[DFT-r2SCAN] BaZn2Sn2 in P4/nmm, element: Sn: ¹¹⁹Sn IS range over all sites = 0.45 mm/s, ¹¹⁹Sn Mössbauer quadrupole splitting ΔE_Q = 1.68 mm/s